AmBrCl (Pnma) / r2SCAN+rVV10 / mean net atomic charge of Am from Bader analysis: 1.53 e / mean net atomic charge of Br from Bader analysis: -0.75 e / mean net atomic charge of Cl from Bader analysis: -0.78 e
Ir₃Rh₂Nb₃ (Pmmm) / r2SCAN meta-GGA / real part of the dielectric function at 633 nm: 6.7 / Im(ε) at 633 nm: 37